In4Al2As3Bi3 [P3m1]
functional: r²SCAN
cell volume per atom: 31.2 Å³/atom

TiNbPtAl5 [Pmm2]
functional: r2SCAN+rVV10
E_f: -0.56 eV atom⁻¹

In2Al3As3P2 [R3m], -0.5% biaxial strain in the (0001) plane
functional: r²SCAN
length of lattice vector a: 4.060 Å
lattice constant c: 50.03 Å
density: 4.165 g/cc
average distance from each atom to its closest neighbor: 2.433 Å
shortest As–neighbor distance in the first coordination shell: 2.460 Å
maximum distance from As to its first-shell neighbors: 2.637 Å

Cd2YPO6 [R-3]
functional: GGA-PBEsol
transverse acoustic velocity vT in polycrystalline form: 3.510 km s⁻¹
Debye temperature from elastic constants: 523.7 K

Zr6C3N2 [C2/m]
functional: PET-OMAD-S (machine-learned potential)
E_f: -1.35 eV atom⁻¹

Hg6S5Se [P31m]
functional: PBEsol+D3
remark: doubtful: it includes the strain energy of another functional's geometry
E_f: -0.23 eV atom⁻¹

In5As2Sb3 [Imm2]
functional: GGA-PBEsol
E_f: -0.11 eV atom⁻¹

CoCu2 [P-3m1]
functional: EAM (force field)
Γ-point frequency of the computational cell's topmost phonon branch: 291.9 1/cm

Ca4SeTe3 [Cmmm]
functional: GGA-PBEsol
bulk modulus B0: 43 GPa

La3InCu4O8 [R-3m]
functional: PET-OMAD-S (machine-learned potential)
G_Hill: 27.09 GPa
Young's modulus E in the Hill approximation: 76.43 GPa
C11: 167.2 GPa
C12: 128.7 GPa
C13: 113.9 GPa
C33: 247.8 GPa

Zr3S4Se2 [P3m1]
functional: LDA
remark: doubtful: it includes the strain energy of another functional's geometry
E_f: -1.57 eV atom⁻¹

K2HfCl2Br4 [C2/m]
functional: HSE06
theoretical smallest direct gap: 4.420 eV